surface reaction Zn(C2H5)(ads) + H(ads) → Zn(ads) + C2H6(ads) on Pt(111) by RPBE//rev-vdW-DF2 -> barrier height from the separately adsorbed reactants 1.05 eV